According to PBE0-D3(BJ)//ωB97X-D3(BJ), the gas-phase electron–GeCl₂I₂ collision process yielding the GeClI₂⁺ fragment ion, a neutral Cl atom and 2 free electrons (remark: not checked against measurements) has a thermochemical onset at 0 K of 11.39 eV.
At the ωB97M-V//ωB97X-D3(BJ) level, the EI fragmentation Ru(C₂H₄)(CO)₂ + e⁻ → [CO]⁺ + Ru(C₂H₄)(CO) + 2e⁻ (gas phase) (remark: not checked against measurements; a ground state's spin is unsure) shows a thermochemical onset at 0 K of 15.93 eV.
According to PBE0-D3(BJ)//ωB97X-D3(BJ), the gas-phase dissociative electron attachment e⁻ + CdH2 → CdH + H⁻ (remark: not checked against measurements) has a thermochemical onset at 0 K of 2.34 eV.
At the r2SCAN-D4//ωB97X-D3(BJ) level, the loss of F⁻ from VF₅ on gas-phase electron attachment to leave neutral VF₄ (remark: not checked against measurements; a structure keeps a stray imaginary mode) shows a thermochemical onset at 0 K of 0.09 eV.
According to r2SCAN-D4//ωB97X-D3(BJ), the loss of H⁻ from CHF₂CHF on gas-phase electron attachment to leave neutral C₂HF₃ (parent molecule: 1,2,2-trifluoroethyl radical) (remark: not checked against measurements) has a thermochemical onset at 0 K of 1.29 eV.
At the CCSD(T)//ωB97X-D3(BJ) level, the loss of O⁻ from Mo(O)H on gas-phase electron attachment to leave neutral MoH (remark: not checked against measurements; some of this molecule's thresholds have a large triples correction) shows a thermochemical onset at 0 K of 4.59 eV.
At the ωB97M-V//ωB97X-D3(BJ) level, the gas-phase dissociative electron attachment e⁻ + InMeCl → InCl + CH3⁻ (remark: not checked against measurements) shows a thermochemical onset at 0 K of 0.55 eV.
At the B2GP-PLYP-D3(BJ)//ωB97X-D3(BJ) level, dissociative electron ionisation of an isolated SeHCl molecule giving neutral SeH, Cl⁺ and 2 outgoing electrons (remark: not checked against measurements) shows a thermochemical onset at 0 K of 15.30 eV.
According to ωB97M-V//ωB97X-D3(BJ), the gas-phase dissociative electron attachment e⁻ + SiMe(OMe)2 → SiMe(OMe) + OCH3⁻ (remark: not checked against measurements) has a thermochemical onset at 0 K of 1.67 eV.
According to ωB97M-V//ωB97X-D3(BJ), the gas-phase dissociative electron attachment e⁻ + InCl(OtBu) → In(OtBu) + Cl⁻ (remark: not checked against measurements) has a thermochemical onset at 0 K of -1.52 eV.
According to PBE0-D3(BJ)//ωB97X-D3(BJ), the loss of Cl⁻ from IrClBr₃ on gas-phase electron attachment to leave neutral IrBr₃ (remark: not checked against measurements; a ground state's spin is unsure) has a thermochemical onset at 0 K of -1.19 eV.
At the PBE0-D3(BJ)//ωB97X-D3(BJ) level, the gas-phase dissociative electron attachment e⁻ + BH3(SMe2) → BH2(SMe2)⁻ (as loosely held pieces) + H (remark: not checked against measurements) shows a thermochemical onset at 0 K of 2.51 eV.
According to B2GP-PLYP-D3(BJ)//ωB97X-D3(BJ), the gas-phase dissociative ionization e⁻ + Mg(thd) → Mg⁺ + thd + 2 e⁻ (thd: 2,2,6,6-tetramethyl-3,5-heptanedionato) (remark: not checked against measurements) has a thermochemical onset at 0 K of 11.10 eV.
According to ωB97M-V//ωB97X-D3(BJ), the gas-phase dissociative ionization e⁻ + Rh(EtCp)(cod) → Rh(cod)⁺ + EtCp + 2 e⁻ (cod: 1,5-cyclooctadiene) (remark: not checked against measurements) has a thermochemical onset at 0 K of 9.90 eV.
At the r2SCAN-D4//ωB97X-D3(BJ) level, the gas-phase dissociative ionization e⁻ + ReO2Br → ReOBr⁺ + O + 2 e⁻ (remark: not checked against measurements) shows a thermochemical onset at 0 K of 15.69 eV.
At the PBE0-D3(BJ)//ωB97X-D3(BJ) level, the gas-phase dissociative electron attachment e⁻ + NHSiMe3 → (CH3)2SiNH⁻ + CH3 (parent molecule: trimethylsilylaminyl radical) (remark: not checked against measurements) shows a thermochemical onset at 0 K of 1.73 eV.
According to B2GP-PLYP-D3(BJ)//ωB97X-D3(BJ), the gas-phase ion-pair formation e⁻ + Ru(NMe2)2 → Ru(NMe2)⁺ + NMe2⁻ + e⁻ (remark: not checked against measurements; a ground state's spin is unsure) has a thermochemical onset at 0 K of 9.34 eV.
At the CCSD(T)//ωB97X-D3(BJ) level, the gas-phase dissociative ionization e⁻ + MoCl4I → MoCl4 + I⁺ + 2 e⁻ (remark: not checked against measurements; some of this molecule's thresholds have a large triples correction; includes a large, rough spin-orbit shift) shows a thermochemical onset at 0 K of 10.90 eV.
At the PBE0-D3(BJ)//ωB97X-D3(BJ) level, the gas-phase dissociative ionization e⁻ + InMe(NH2) → InMe + NH2⁺ + 2 e⁻ (remark: not checked against measurements) shows a thermochemical onset at 0 K of 12.72 eV.
According to B2GP-PLYP-D3(BJ)//ωB97X-D3(BJ), the gas-phase dissociative electron attachment e⁻ + Ti(NH2)2(NMe2) → Ti(NH2)(NMe2)⁻ + NH2 (remark: not checked against measurements; spin-contaminated) has a thermochemical onset at 0 K of 3.89 eV.
According to r2SCAN-D4//ωB97X-D3(BJ), the gas-phase ion-pair formation e⁻ + Ru(CO)2(PH3) → Ru(CO)2⁻ + PH3⁺ + e⁻ (remark: not checked against measurements) has a thermochemical onset at 0 K of 9.62 eV.
At the CCSD(T)//ωB97X-D3(BJ) level, the gas-phase dissociative ionization e⁻ + BHBr → BH + Br⁺ + 2 e⁻ (remark: not checked against measurements) shows a thermochemical onset at 0 K of 15.16 eV.
According to CCSD(T)//ωB97X-D3(BJ), dissociative electron ionisation of an isolated SiCl₃(SH) molecule giving neutral SiCl₂(SH), Cl⁺ and 2 outgoing electrons (remark: not checked against measurements) has a thermochemical onset at 0 K of 17.54 eV.
At the ωB97M-V//ωB97X-D3(BJ) level, the gas-phase ion-pair formation e⁻ + MoCp2(OMe) → MoCp2⁺ + OCH3⁻ + e⁻ (remark: not checked against measurements) shows a thermochemical onset at 0 K of 7.04 eV.
According to CCSD(T)//ωB97X-D3(BJ), the electron-induced heterolytic cleavage GaH₂(AsH₃) → GaH(AsH₃)⁺ + H⁻ in the gas phase (remark: not checked against measurements) has a thermochemical onset at 0 K of 8.57 eV.
According to CCSD(T)//ωB97X-D3(BJ), the gas-phase dissociative ionization e⁻ + NbBr2 → NbBr + Br⁺ + 2 e⁻ (remark: not checked against measurements) has a thermochemical onset at 0 K of 16.12 eV.
According to r2SCAN-D4//ωB97X-D3(BJ), the gas-phase dissociative ionization e⁻ + CoMe(CO)2 → CoMe(CO)⁺ + CO + 2 e⁻ (remark: not checked against measurements) has a thermochemical onset at 0 K of 9.33 eV.
According to CCSD(T)//ωB97X-D3(BJ), the gas-phase dissociative ionization e⁻ + As(iPr)Cl2 → As(iPr)Cl + Cl⁺ + 2 e⁻ (remark: not checked against measurements) has a thermochemical onset at 0 K of 16.21 eV.
According to B2GP-PLYP-D3(BJ)//ωB97X-D3(BJ), OH⁻ formation from Os(OH)₄ by gas-phase DEA with loss of neutral Os(OH)₃ (remark: not checked against measurements; a ground state's spin is unsure) has a thermochemical onset at 0 K of 1.39 eV.
According to r2SCAN-D4//ωB97X-D3(BJ), the gas-phase dissociative ionization e⁻ + Si(OH)(OEt)2 → Si(OEt)2⁺ + OH + 2 e⁻ (remark: not checked against measurements) has a thermochemical onset at 0 K of 11.56 eV.
At the B2GP-PLYP-D3(BJ)//ωB97X-D3(BJ) level, the gas-phase ion-pair formation e⁻ + MoO2Cl(NEtMe) → MoOCl(NEtMe)⁺ + O⁻ + e⁻ (remark: not checked against measurements; spin-contaminated) shows a thermochemical onset at 0 K of 12.88 eV.
At the ωB97M-V//ωB97X-D3(BJ) level, the gas-phase dissociative electron attachment e⁻ + Ir(Me-amd)(CO) → Ir(CO)⁻ + Me-amd (Me-amd: N,N'-dimethylacetamidinato) (remark: not checked against measurements) shows a thermochemical onset at 0 K of 2.55 eV.